DFT results

crystal & space group & case & method & remark & result \\
\hline
Pb3GeS3Se & Pmmm & - & DFT-PBEsol & - & volume 25 Å³ per atom \\
Ca2ZnAl3 & R-3m & - & rev-vdW-DF2 & - & formation energy -0.4 eV per atom \\
As3Ga6P2Sb & P-4m2, #115 & +3% (001) biaxial strain & GFN1-xTB (tight binding) & - & lowest optical phonon at the zone centre (negative if imaginary) 35.77 cm⁻¹ \\
cubic perovskite SrFeO3 & Pm-3m & -3% biaxial strain in the (110) plane & hybrid DFT (HSE06) & - & lowest optical phonon at the zone centre (negative if imaginary) 153.8 cm⁻¹ \\
Br2Cl4Cs2Ru & I4/mmm, #139 & - & DFT-PBEsol & - & density of states within about 0.4 eV of the Fermi level 0.459 states/eV per atom; spin polarisation near the Fermi level -89.92 %; shear modulus (Hill average) 6.22 GPa; Young's modulus (Hill average) 15.87 GPa; highest zone-centre vibration of the computed cell 318.8 cm⁻¹; largest spin moment on one atom 1.303 μB \\
HfK2Se4Sn & P2/m, #10 & [100]–[010] shear strain: +3.38% & PET-MAD-S 1.6 (machine-learned potential) & - & energy relative to the unstrained cell 3.113 meV/atom; shear stress 1.067 GPa \\
CuPt5Zn2 & I4/mmm, #139 & - & DFT (r2SCAN) & - & calculated band gap 0.0 eV \\
AlInSe4 & C2/m, #12 & - & optPBE-vdW & doubtful: the gap is so narrow that the bands may be inverted & mean electron effective mass 0.17 electron masses \\
AsNb4P3 & C2, #5 & -1.5% (001) biaxial strain & HSE12s & - & density of states within about 0.2 eV of the Fermi level 0.078 states/eV per atom; energy relative to the unstrained cell 10.95 meV/atom; mean in-plane stress, positive in tension -7.614 GPa \\
Al3P2Sb & I-4m2, #119 & ε_[001] = +1%, uniaxial & DFT-PBEsol & - & volume 23 Å³ per atom \\
BrFr6IS2 & P-6m2, #187 & - & hybrid DFT (HSE06) & - & volume 57 Å³ per atom \\
Ag4SbSn & P4/mmm, #123 & (110) plane strained biaxially by +1.5%, remaining dimensions unchanged & hybrid DFT (HSE06) & without LO-TO splitting & highest zone-center phonon frequency 133 cm⁻¹ \\
FeMnZn4 & P4/mmm, #123 & - & DFT (r2SCAN) & doubtful; without LO-TO splitting & highest zone-center phonon frequency 238 cm⁻¹ \\
Ba2O6Os & P-3m1, #164 & - & SevenNet-l3i5+D3(BJ) (machine-learned potential) & - & volume 15 Å³ per atom \\
In2O11Si4 & P-1, #2 & - & r2SCAN+D3(BJ) & - & mean electron effective mass 0.60 electron masses \\
Mg2Cu6C & Fm-3m & - & PET-MAD-S 1.6 (machine-learned potential) & - & lowest optical phonon at the zone centre (negative if imaginary) 80.59 cm⁻¹ \\